## Cu adatom on Cu(110), 3% biaxial compression
r²SCAN+rVV10 results
shortest interatomic distance to Cu at the equilibrium adsorption site (lowest in energy): 2.37 Å
adatom height at the lowest-energy site, relative to the outermost atom of the clean surface: 1.15 Å
net atomic charge from Bader analysis at the most stable site: -0.03 e
magnitude of the adatom's Hirshfeld magnetic moment (spin only) at the lowest-energy site: 0.00 Bohr magnetons

## a single Ru adatom on one layer of pseudomorphic Cu on Ir(111)
r²SCAN+rVV10 results
remark: the added element's arrangement is assumed
nearest-neighbour distance to Cu at the saddle point for the most facile hop: 2.34 Å
saddle-point height over the outermost atom of the clean surface, lowest-energy hopping path: 1.14 Å
Bader charge at the transition state of the lowest-barrier hop: 0.07 e
unsigned Hirshfeld spin moment of the adatom in the transition state for the easiest hop: 2.44 Bohr magnetons